At the DFT-PBEsol level, the band of the rock of CH3 bonded to N (mixed with the umbrella of CH3 bonded to Si; the highest in wavenumber of 4 such; one mode per cell) at the reacting site after the step SiMe3(NMe2) → SiMe3* + NMe2* on bare AlN(10-10) (0.9 nm² cell) (remark: the product may have lower forms) shows a ν̃_harm of 1220 cm-1.

According to ωB97M-V//ωB97X-D3(BJ), the gas-phase dissociative ionization e⁻ + AlMe2(OtBu) → AlMe(OtBu) + CH3⁺ + 2 e⁻ (remark: not checked against measurements) has a thermochemical threshold at 0 K of 13.37 eV.

According to rev-vdW-DF2, Ta_2 on fully CH3-terminated Si(111) (one CH3 on each top Si atom) (lowest form found, unreacted with the surface) (remark: the same calculation in r2SCAN+rVV10 missed its lab check; may include a change of the surface itself; rests on an intact structure that is metastable against reacting with the surface; a lower structure may have been missed) has a binding energy per atom relative to isolated adatoms (positive = bound) of 2.52 eV and an adatom detachment energy (one atom, final state an isolated adatom) of 5.04 eV.

At the r²SCAN ΔSCF on HSE06 geometries level, a Si atom (bonded to 1 O at 1.68 Å and 2 Si at 2.40 Å; 2.5 Å from the defect's centre; 1.3 Å into the Si from the interface) at a regular Si-Si bond with added F (charge -1; 1.2 Å into the Si from the interface) in a stack of nitrided SiO2/Si(001) (remark: atoms' shifts narrowly missed their lab check; one small model of the interface; atoms move off their sites; the frozen core made Si's shifts 12% too large in test molecules) shows a Si 2p core-level shift relative to the mean binding energy inside defect-free Si of -0.03 eV.